{"formula": "Al3AsSb2", "sg": "No. 156", "case": "pressurized to 0.5 GPa", "xc": "r²SCAN", "lattice parameter a [Å]": 4.244, "c [Å]": 10.40, "mass per unit volume [g/cm3]": 4.087, "nearest-neighbor distance averaged over all atoms [Å]": 2.560, "shortest As nearest-neighbour distance [Å]": 2.461, "distance from arsenic to the furthest atom in its first coordination sphere [Å]": 2.553}
{"formula": "Mn2Sn", "sg": "No. 139", "experimental value": "Mn2Sn (P63/mmc): saturation moment per atom 0.9 μB", "xc": "HSE06", "remark": "doubtful: it relaxed to a cell whose proportions differ from the given one's by over 8%", "magnetic moment [μB/atom]": 2.6}
{"formula": "TmAgTe2", "sg": "No. 113", "xc": "HISS", "largest atomic spin magnetic moment [μB]": 1.983}
{"formula": "SiGe3S6Se2", "sg": "No. 1", "xc": "HSE06+D3(BJ)", "K0 [GPa]": 18}
{"formula": "YCoH6", "sg": "No. 166", "xc": "r²SCAN0", "computed bandgap energy [eV]": 3.5}
{"formula": "Cd4Zn3S6Se", "sg": "No. 160", "xc": "HSE06", "computed direct gap Eg,dir [eV]": 1.717}
{"formula": "SrMgPdGe2", "sg": "No. 119", "case": "under +4.5% shear between [100] and [001]", "xc": "PET-OMat-S (machine-learned potential)", "E_strained − E_unstrained [meV atom⁻¹]": 5.938, "shear component of the stress tensor [GPa]": 2.035}
{"formula": "Pt3Pd3Ge2Si", "sg": "No. 174", "xc": "PBEsol+DMFT", "largest lasting magnetic moment of any d shell in the paramagnetic regime [μB]": 0.007, "maximum instantaneous local moment of a d shell [μB]": 0.732, "quasi-particle mass in units of the bare band mass": 1.011}